{"formula": "hydroxylated m-HfO₂(1̄11) with 2.3 terminal and 2.3 bridging OH groups per nm²", "case": "reaction O-H* + MoOCl4 → O-MoOCl3* + HCl (first ligand exchange), 1.31 nm² surface cell", "xc": "HSE06-D3(BJ)//r2SCAN+rVV10", "remark": "not checked against measurements", "pre-reaction adsorption energy, negative when bound [eV]": -1.86, "energy of reaction between isolated reactants and isolated products [eV]": -1.92, "ΔE_rxn from the separated reactants to the separated products, at the most favourable site found [eV]": -1.99, "ΔE_rxn from the separated reactants to the adsorbed products, prior to desorption [eV]": -2.37, "desorption energy of the gaseous product [eV]": 0.45}
{"formula": "otherwise H-terminated Si(001)-(2×1)", "case": "reaction AsH3(g) → AsH2* + H* (dissociative adsorption; AsH2 goes to the Si atom and H to the Ge atom) at the two atoms of one dimer (bare Si and bare Ge), 2.36 nm² surface cell", "xc": "rev-vdW-DF2//r2SCAN+rVV10", "remark": "not checked against measurements", "pre-reaction adsorption energy, negative when bound [eV]": -0.77, "reaction energy relative to the separated reactants [eV]": -1.96}
{"formula": "amorphous SiO2 with 4.1 OH per nm²", "case": "etch step (*O)3Si(OH) + HF(g) → (*O)3SiF + H2O(g) (HF replacing OH, with a neighbouring group of the surface as the proton's relay), at a site where one Si atom starts bonded to O at 1.59, O at 1.61, O at 1.64, O at 1.65 Å, 1.45 nm² cell", "xc": "RPBE//r2SCAN+rVV10", "remark": "not checked against measurements; one patch of a glass that a learned potential made; one site of one small amorphous model; the surface is metastable, as it has a lower form", "binding energy of the reactant on the surface before reaction (negative if bound) [eV]": -0.46, "E_rxn, isolated reactants to isolated products [eV]": -0.38, "ΔE_rxn (separated reactants → adsorbed products, before desorption) [eV]": -0.24, "product desorption energy [eV]": -0.14}
{"formula": "β-Si3N4(0001) with 6.0 NH2 and 6.0 NH per nm²", "case": "etch step (*N)2(*NH)HfF + H2O(g) → (*N)2HfF(OH)···*NH2 (H2O adding across the Hf-N back bond (to *NH); Hf in place of the reacting Si atom; the site also has a dative bond to *NH), 1.50 nm² cell", "xc": "HSE06-D3(BJ)//r2SCAN+rVV10 with a ωB97M-V cluster correction", "remark": "not checked against measurements", "initial-state adsorption energy Ead (negative for binding) [eV]": -0.74, "reaction energy from separated reactants to product [eV]": -1.05}
{"formula": "pristine wurtzite ZnO(101̄0)", "case": "ligand transfer O* + Hacac → O-H* + acac*, which hands acac to a top Zn atom (originally bonded to 3 O), 1.34 nm² surface cell", "xc": "HSE06-D3(BJ)//r2SCAN+rVV10", "remark": "not checked against measurements", "binding energy of the reactant on the surface before reaction (negative if bound) [eV]": -1.43, "reaction energy from the separated reactants to the product [eV]": -2.00, "reaction energy (from the separated reactants to the product, in the surface's lowest form found) [eV]": -2.34}
{"formula": "Si(110):Cl", "case": "reaction Ge2H6(g) + Cl* → GeH3* + GeH3Cl(g) (exchange with a surface group; the two bonds swap partners) at a surface Si atom, 1.25 nm² surface cell", "xc": "r2SCAN+rVV10", "remark": "not checked against measurements; includes the strain of a crowded layer", "pre-reaction adsorption energy, negative when bound [eV]": -0.25, "energy of reaction between isolated reactants and isolated products [eV]": 0.18}
{"formula": "stepped 4H-SiC(0001̄) surface with bilayer steps, H-terminated except at the reaction site", "case": "reaction SiCl2(g) → SiCl2* (addition to dangling bonds; the Si atom bridges the two sites) at an atom of a step's edge and a top atom bonded to it (bare Si and bare C), 2.62 nm² surface cell", "xc": "HSE06-D3(BJ)//r2SCAN+rVV10 with a ωB97M-V cluster correction", "remark": "not checked against measurements; one of the step's bonds has already formed", "pre-reaction adsorption energy, negative when bound [eV]": -1.84}
{"formula": "hydroxylated α-Al₂O₃(0001) with 15.3 bridging OH/nm²", "case": "reaction O-H* + SiMe3(NHSiMe3) → O-SiMe3* + SiMe3(NH2) (first ligand exchange), 1.37 nm² surface cell", "xc": "rev-vdW-DF2//r2SCAN+rVV10", "remark": "not checked against measurements", "pre-reaction adsorption energy, negative when bound [eV]": -0.69, "energy of reaction between isolated reactants and isolated products [eV]": -0.19, "ΔE_rxn from the separated reactants to the separated products, at the most favourable site found [eV]": -0.32, "ΔE_rxn from the separated reactants to the adsorbed products, prior to desorption [eV]": -0.86, "desorption energy of the gaseous product [eV]": 0.67}
{"formula": "hydroxylated anatase TiO2(001), with 4.7 terminal OH per nm²", "case": "reaction O-H* + InMe3 → O-InMe2* + CH4 (first ligand exchange), 1.28 nm² cell", "xc": "rev-vdW-DF2//r2SCAN+rVV10", "remark": "not checked against measurements", "pre-reaction adsorption energy, negative when bound [eV]": -0.77, "ΔE_rxn from the separated reactants to the separated products, at the most favourable site found [eV]": -2.19}
{"formula": "Si(001)-(2×1) with H on the surrounding sites and one As atom in the nearest non-bonded equivalent top-layer site", "case": "reaction Ge2H6(g) → GeH3* + GeH3* (dissociative adsorption) at the two atoms of one dimer (bare Si and bare Si), As with no H attached, in-plane cell area 2.36 nm2", "xc": "RPBE//r2SCAN+rVV10", "remark": "not checked against measurements", "pre-reaction adsorption energy, negative when bound [eV]": 0.21, "reaction energy relative to the separated reactants [eV]": -1.88}
{"formula": "otherwise H-terminated Ge(001)-(2×1)", "case": "reaction Si2H6(g) → SiH3* + SiH3* (dissociative adsorption; SiH3 goes to the Ge atom and SiH3 to the Sn atom) at the two atoms of one dimer (bare Ge and bare Sn), 2.56 nm² surface cell", "xc": "r2SCAN+rVV10", "remark": "not checked against measurements", "pre-reaction adsorption energy, negative when bound [eV]": -0.46, "reaction energy relative to the separated reactants [eV]": -1.80}
{"formula": "otherwise H-terminated Si(001)-(2×1)", "case": "reaction Si2H6(g) → SiH3* + SiH3* (dissociative adsorption; SiH3 goes to the Si atom and SiH3 to the Sn atom) at the two atoms of one dimer (bare Si and bare Sn), 2.36 nm² surface cell", "xc": "HSE06-D3(BJ)//r2SCAN+rVV10 with a ωB97M-V cluster correction", "remark": "not checked against measurements", "pre-reaction adsorption energy, negative when bound [eV]": -0.63}